DFT results

reduced-density amorphous InGaZnO<sub>4</sub> (ρ = 5.53 g cm⁻³), Zn atom (neighbours O at 1.95, 1.96, 1.98 and 2.09 Å; nearest metal Zn at 2.89 Å; 2.54 Å from the defect) at interstitial H (charge +1; as a hydroxyl; nearest metals Zn at 2.5 Å, In at 2.6 Å, Zn at 2.6 Å, Ga at 2.7 Å and Zn at 2.9 Å) by HSE06 ΔSCF on r2SCAN geometries (remark: not checked against measurements; a learned potential made the glass; the structure isn't a minimum in HSE06; includes a lasting rearrangement of the glass; without the cell's charged background, about 0.2 eV higher per unit of positive charge) -> Zn 2p BE shift vs. mean Zn BE of the defect-free film 0.53 eV
Si(100)-(2×1):H with one H bonded to each Si of every dimer, band of the Si-H stretch of SiH bonded to three Si (one mode per cell) at the reacting site after the step Si-H* + MoO2Cl2 → Si-MoO2Cl* + HCl, 1.2 nm² cell by r2SCAN+rVV10 (remark: the product may have lower forms) -> band position (harmonic approximation) 2185 cm⁻¹, anharmonicity-corrected wavenumber (Morse model) 2107 cm⁻¹, harmonic wavenumber with deuterium substituted for hydrogen 1572 cm⁻¹